DFT results

At the DFT (r2SCAN) level, IrV₃N (Pm3̄m) shows a Poisson's ratio (Hill) of 0.317, a longitudinal wave velocity of the polycrystalline aggregate of 6.617 km s⁻¹, a speed of sound (shear waves, polycrystal) of 3.429 km s⁻¹ and an elastic Debye temperature θ_D of 501.9 K. According to DFT (r2SCAN), InCaCl₆ (Fm3̄m) has a Poisson's ratio (Hill) of 0.359. According to DFT (PBEsol), CuNaSe (P6₃/mmc) (remark: doubtful) has a Poisson's ratio (Hill) of 0.279, a speed of sound (shear waves, polycrystal) of 2.216 km s⁻¹ and an elastic Debye temperature θ_D of 271.6 K. At the hybrid DFT (HSE06) level, RuMo₇ (Im3̄m) shows a Poisson's ratio (Hill) of 0.314, a longitudinal wave velocity of the polycrystalline aggregate of 6.601 km s⁻¹, a speed of sound (shear waves, polycrystal) of 3.440 km s⁻¹ and an elastic Debye temperature θ_D of 463.1 K. At the DFT (PBEsol) level, AgPt₄La (F4̄3m) shows a Poisson's ratio (Hill) of 0.327, a longitudinal wave velocity of the polycrystalline aggregate of 4.185 km s⁻¹, a speed of sound (shear waves, polycrystal) of 2.121 km s⁻¹ and an elastic Debye temperature θ_D of 269.6 K. According to DFT (PBEsol), ReKCsBr₆ (F4̄3m) (remark: not the ground state) has a Poisson's ratio (Hill) of 0.274, a longitudinal wave velocity of the polycrystalline aggregate of 2.107 km s⁻¹, a speed of sound (shear waves, polycrystal) of 1.175 km s⁻¹ and an elastic Debye temperature θ_D of 122.6 K. According to BEEF-vdW, Zr7AlN2 (Fm-3m) has a Poisson's ratio (Hill) of 0.312, a longitudinal wave velocity of the polycrystalline aggregate of 5.920 km s⁻¹, a speed of sound (shear waves, polycrystal) of 3.096 km s⁻¹ and an elastic Debye temperature θ_D of 389.5 K. According to DFT (r2SCAN), Ir₃Ti₅ (Im3̄m) has a Poisson's ratio (Hill) of 0.371, a longitudinal wave velocity of the polycrystalline aggregate of 5.057 km s⁻¹, a speed of sound (shear waves, polycrystal) of 2.293 km s⁻¹ and an elastic Debye temperature θ_D of 312.2 K. At the DFT (r2SCAN) level, ZnIn2PbAs4 (I-42m) shows a Poisson's ratio (Hill) of 0.282, a longitudinal wave velocity of the polycrystalline aggregate of 3.976 km s⁻¹, a speed of sound (shear waves, polycrystal) of 2.191 km s⁻¹ and an elastic Debye temperature θ_D of 240.9 K. In experiments on BaTiO3 (P4mm), the Poisson's ratio is 0.3 (ceramic, approximate value), the longitudinal speed of sound is 5470 m/s (298 K, poled ceramic, along poling axis, constant D (piezoelectrically stiffened)) and the transverse speed of sound is 3.16 km/s (ceramic, poled, 90° cut to poling axis). According to DFT (PBEsol), cubic BaTiO3 (Pm-3m) has a Poisson's ratio (Hill) of 0.234, a longitudinal wave velocity of the polycrystalline aggregate of 7.367 km s⁻¹, a speed of sound (shear waves, polycrystal) of 4.342 km s⁻¹ and an elastic Debye temperature θ_D of 617.0 K. At the DFT (r2SCAN) level, Ba2AlNbO6 (Fm-3m) shows a Poisson's ratio (Hill) of 0.248, a longitudinal wave velocity of the polycrystalline aggregate of 7.029 km s⁻¹, a speed of sound (shear waves, polycrystal) of 4.068 km s⁻¹ and an elastic Debye temperature θ_D of 576.7 K. At the r2SCAN+D3(BJ) level, AlGeS3 (P-31m) (on the lattice of InGeS3) shows a Poisson's ratio (Hill) of 0.190.